When Mn2Mo3Pt2Ni3 (space group P4/mmm, tetragonal) (ε_biax = -2% in the (110) plane) is calculated with PBEsol, the theoretical electronic band gap is 0.00 eV.
When C24H18N6 (space group P-1) (+2.4% biaxial strain in the (010) plane) is calculated with rVV10 (remark: doubtful: the gap is so narrow that the bands may be crossed or inverted), the theoretical electronic band gap is 0.11 eV.
We ran vdW-DF-cx on Cu2HgGeSe3Te (space group Cm, monoclinic) and found that its theoretical electronic band gap is 0.00 eV.
We ran LC-ωPBE on C2HCl5 (space group Pnma, orthorhombic) (0.5 GPa) and found that its theoretical electronic band gap is 12.35 eV.